At the r²SCAN level, CsBe2AcF8 (R-3) shows an atomic volume of 16.7 A^3/atom.
According to r²SCAN, MgPd2Al3 (P6/mmm) has a hyperbolic bandwidth of 0.00 eV and an avg. Im ε_inter for λ from 800 to 2500 nm of 51.
At the r²SCAN level, the 121Sb Mössbauer spectrum of TaVRu2Sb2 (Pm) shows a mean isomer shift δ with respect to InSb of 2.94 mm/s.
At the r²SCAN level, Er2Fe12P7 (Pm) shows a stiffness coefficient c44 of 94.7 GPa, a stiffness coefficient c55 of 83.4 GPa, a stiffness coefficient c66 of 89.3 GPa, a stiffness coefficient c15 of 4.8 GPa, a stiffness coefficient c25 of -17.4 GPa and a stiffness coefficient c35 of 2.7 GPa.
At the r2SCAN+rVV10 level, Cs3MgCd2Cl9 (P-3m1) shows a m_h (∥ ab) of 2.6 mₑ and an effective hole mass along the crystallographic c axis of 3.4 mₑ.
According to r²SCAN, MnRu2Ir5 (I4/mmm) has a Ru quadrupolar coupling constant C_Q (absolute value) of 10.2 MHz and a highest Ru NQR frequency of 3.07 MHz.
At the r²SCAN level, LaBePuN3 (P-1) shows a magnetic moment of 0.67 μB per atom.
According to HSE06, AcUHfO6 (P-31c) has a computed direct band gap of 3.86 eV.
According to HSE06, CrGeTe6 (C2/m) has a computed band gap E_g of 0.00 eV.
At the r2SCAN+U+rVV10 level, AgMn3I8 (C2/m) shows a J_s of 0.41 T and a DOS spin polarization at E_F of 73 %.
According to r2SCAN+U, CaLaFeSnO6 (Pc) has an average volume of calcium atoms by Bader partitioning of 11.8 Å3, an average volume of lanthanum atoms by Bader partitioning of 17.5 Å3, an average volume of iron atoms by Bader partitioning of 7.5 Å3, an average volume of tin atoms by Bader partitioning of 9.6 Å3 and an average volume of oxygen atoms by Bader partitioning of 13.0 Å3.
At the r2SCAN+rVV10 level, Li2PbThTe4 (P2/m) shows a hole effective mass along the b axis of 0.35 mₑ, a hole effective mass at 5° from [101] of 0.38 mₑ and a hole effective mass at 8° from [10−1] of 3.2 mₑ.
At the r²SCAN level, Na3Al(PO4)2 (C2/m) shows a number of 3p electrons per aluminum atom in filled states of 0.8, a mean energy of the filled aluminum 3p states measured from the valence band edge of -5.89 eV, a number of 3p electrons per phosphorus atom in filled states of 1.1, a mean energy of the filled phosphorus 3p states measured from the valence band edge of -5.33 eV, a number of 2p electrons per oxygen atom in filled states of 5.1 and a mean energy of the filled oxygen 2p states measured from the valence band edge of -2.98 eV.
According to r2SCAN+U, MgFeV(P2O7)2 (P1) has an electron DOS mass m_de of 24 mₑ, an effective density of states at the conduction band edge at 300 K of 3e+21 per cm³, an energy difference from the first conduction band to the next with the same spin of 0.02 eV, a spin splitting between the conduction band edges of 1.90 eV, an effective mass of holes of 27 mₑ and a density-of-states mass m_d* for holes of 11 mₑ.
At the r2SCAN+rVV10 level, Rb4HBr2Cl (P2/m) shows a nearest-neighbour Rb–H distance of 3.15 Å, a nearest-neighbour Rb–Cl distance of 3.25 Å and a nearest-neighbour Rb–Br distance of 3.35 Å.
At the r2SCAN+rVV10 level, Ba4La3YTe8 (R-3m) shows an avg. Im ε_inter for λ from 800 to 2500 nm of 2.1.